compound & system & method & remark & result \\
\hline
non-crystalline Si$_{4}$O$_{5}$N$_{2}$ & one NO molecule, in one cell's bottleneck window, ringed by 7 Si, 3 N and 4 O, centered 2.13 Å from the nearest glass atom before guest insertion, minimum guest–host separation 2.39 Å (N–O) & r2SCAN on r2SCAN+rVV10 geometries & not checked against measurements; a learned potential made the glass; the search can miss sites where the gas takes an electron or reacts & percolation barrier for permeation through the glass, measured from the free gas 1.95 eV; overall diffusion barrier along the optimal minimum-energy path (MEP) through the glass, referenced to the lowest-energy site 1.96 eV \\
wurtzite-structure GaN with 16.7% of its cation sites occupied by B & (0001) film, +3% biaxial strain, one Ga$_{40}$B$_{8}$N$_{48}$ SQS & r2SCAN+rVV10 & - & mean Born effective charge of gallium at right angles to the c axis 2.66 e; mean c-axis Born effective charge of Ga 2.79 e; mean Born effective charge of boron at right angles to the c axis 2.41 e; mean c-axis Born effective charge of B 2.44 e; mean Born effective charge of nitrogen at right angles to the c axis -2.62 e; mean c-axis Born effective charge of N -2.73 e \\